First-principles data

clean (0001) facet of Ru, reaction Ru(tmm)(CO)3 → C7H5O3Ru* + H* (by C-H scission; Ru(tmm)(CO)3 = tricarbonyl(trimethylenemethane)ruthenium) at a full inhibitor layer of 1,2,4-triazole (bound by triazole → C2H3N3*; 3.8 per nm²), less one molecule per cell,, surface cell area 1.57 nm² / r2SCAN+rVV10 (remark: the inhibitors move aside, over an unknown barrier) / reacting C-H distance at the transition state 1.61 Å / reacting H-Ru distance at the transition state 1.62 Å / reacting C-Ru distance at the transition state 2.10 Å
bare W(110), reaction Hf(MeCp)2Me(OMe) → C14H19HfO* + H* (by C-H scission; Hf(MeCp)2Me(OMe) = methoxo(methyl)bis(methylcyclopentadienyl)hafnium) at a full inhibitor layer of bis(dimethylamino)dimethylsilane (bound by SiMe2(NMe2)2 → SiC4H12N* + C2H6N*; 1.3 per nm²), 1.48 nm² cell / r2SCAN+rVV10 (remark: the inhibitors move aside, over an unknown barrier) / reacting C-H distance at the transition state 1.61 Å / reacting H-W distance at the transition state 2.26 Å / reacting C-W distance at the transition state 2.61 Å